Calculated properties

| formula | symmetry | system | theory | remark | result |
|---|---|---|---|---|---|
| monoclinic TaNbPd$_{10}$ | C2/m | - | DFT-PBEsol | - | ΔE$_{f}$ -0.4 eV atom⁻¹ |
| AlB2-type BaGa$_{2}$ | - | - | MS-B86bl | - | calculated bandgap 0.0 eV |
| trigonal Ca$_{2}$ZnO$_{3}$ | P$\bar{3}$m1 | - | MACE-MPA-0 (machine-learned potential) | - | ΔE$_{f}$ -2.5 eV atom⁻¹ |
| TaHfWMo | F-43m | - | WC | - | average DOS within approximately ±0.2 eV of the Fermi level 1.160 states/eV per atom; average band velocity magnitude at E$_{F}$ 5.511 10⁵ m/s |
| rhombohedral Zr$_{2}$VCr | R$\bar{3}$m | - | PBEsol+DMFT | - | calculated bandgap 0.0 eV |
| monoclinic MoRuNi$_{2}$ | C2/m | - | vdW-DF | - | average DOS within approximately ±0.4 eV of the Fermi level 0.962 states/eV per atom |
| TaZr2W2Mo | Amm2 | - | r²SCAN+SOC | - | average DOS within approximately ±0.2 eV of the Fermi level 0.990 states/eV per atom |
| trigonal In$_{2}$Ga$_{2}$As$_{3}$Sb | P3m1 | [1$\bar{1}$00] axis strained uniaxially by +1.6% | DFT (LDA) | without LO-TO splitting | highest-frequency Γ mode without LO–TO splitting 252 1/cm |
| Pd5Cd | P2/m | - | OFR2 | - | volume per atom 15 A^3/atom |
| rhombohedral BaSr$_{2}$Tl$_{4}$O$_{9}$ | R32 | - | MACE-MPA-0+D3(BJ) (machine-learned potential) | - | volume per atom 17 A^3/atom |
| trigonal LiSrZnF$_{6}$ | P312 | - | MN15-L | - | average DOS within approximately ±0.2 eV of the Fermi level 1.009 states/eV per atom |
| tetragonal CdMnSn | P4/nmm | - | rVV10 | not the ground state | ΔE$_{f}$ 0.2 eV atom⁻¹ |
| hexagonal TaC$_{2}$ | P6/mmm | - | HSEsol | - | average DOS within approximately ±0.2 eV of the Fermi level 0.371 states/eV per atom; average band velocity magnitude at E$_{F}$ 9.322 10⁵ m/s |
| L12 Fe$_{3}$Ga | Pm$\bar{3}$m | +1.5% shear deformation between [001] and [110] | r²SCAN+SOC | - | net spin moment 1.8 Bohr magnetons per atom |
| cubic LiKHgTe | F$\bar{4}$3m | - | hybrid DFT (HSE06) | - | ΔE$_{f}$ -0.7 eV atom⁻¹ |
| tetragonal HfPdGa$_{2}$ | P4/mmm | - | hybrid DFT (HSE06) | - | B$_{0}$ 132 GPa |